tetragonal Nb$_3$Ag (space group P4/nmm, #129)
functional: HSE12
volume: 17.8 Å³/atom

trigonal Ni$_2$PtCu$_4$Al$_3$ (space group P3m1, #156), pressurized to 8 GPa
functional: SG4
computed band gap: 0.00 eV

double perovskite strontium aluminum tantalate (space group Fm$\bar{3}$m, #225), +1% (110) biaxial strain
functional: PET-OMAD-S (machine-learned potential)
energy relative to the unstrained cell: 2.579 meV/atom
mean in-plane stress, positive in tension: 3.463 GPa

triclinic C$_8$H$_{12}$O$_4$ (space group P$\bar{1}$, #2)
functional: optB86b-vdW
remark: doubtful
electron effective mass: 4.77 m_e

TaTiPtAl3 (space group P63mc)
functional: rSCAN
density of states within about 0.4 eV of the Fermi level: 0.655 states/eV per atom

monoclinic TaNb$_2$Ni$_2$Al$_7$ (space group Cm, #8)
functional: HSE06
density of states within about 0.4 eV of the Fermi level: 0.375 states/eV per atom

AgCu3Al6 (space group P3m1)
functional: PET-OMat-S (machine-learned potential)
shear modulus (Hill average): 28.10 GPa
Young's modulus (Hill average): 76.60 GPa
elastic constant C11: 141.0 GPa
elastic constant C12: 83.75 GPa
elastic constant C13: 55.67 GPa
elastic constant C33: 166.8 GPa

orthorhombic InS (indium(II) sulfide) (space group Pnnm, #58)
functional: LDA
remark: doubtful: it relaxed to a cell whose proportions differ from the given one's by over 8%
onset of strong absorption (10 per μm): 1.783 eV
reflectance at 589 nm: 36.98 %
refractive index at 589 nm: 4.011
extinction coefficient at 589 nm: 0.588
refractive index at 193 nm: 1.823
extinction coefficient at 193 nm: 2.178

trigonal Y$_2$S$_3$ (diyttrium trisulfide) (space group P$\bar{3}$m1, #164)
functional: r2SCAN
elastic constant C33: 81.68 GPa
elastic constant C44: 42.32 GPa
Poisson's ratio (Hill average): 0.393
longitudinal speed of sound in a polycrystal: 4.929 km/s
transverse speed of sound in a polycrystal: 2.074 km/s
elastic Debye temperature: 243.7 K

ZnGeS3 (space group R-3)
functional: revTPSS
electron effective mass: 0.17 m_e

HfV2SiC4 (space group P3m1)
functional: LDA
computed band gap: 0.00 eV

ZrMoSi2C4 (space group P3m1), P3m1 order with 30% unlike pairs
functional: AM05
remark: doubtful: it includes the strain energy of another functional's geometry
formation energy: 0.18 eV/atom

monoclinic SbTeSe$_3$ (space group P2$_1$/m, #11), pressurized to 6 GPa
functional: PBEsol+D3
density of states within about 0.2 eV of the Fermi level: 0.170 states/eV per atom

rhombohedral CuScSeTe (space group R3m, #160)
functional: WC
remark: doubtful: it includes the strain energy of another functional's geometry
formation energy: -0.70 eV/atom

tetragonal InAl$_4$As$_4$Sb (space group I$\bar{4}$m2, #119)
functional: TASK
electron effective mass: 0.20 m_e

hexagonal Cs$_4$K$_2$SbP (space group P$\bar{6}$m2, #187), uniaxially strained by -1% along [0001]
functional: PET-OMAD-S+D3(BJ) (machine-learned potential)
volume: 40.2 Å³/atom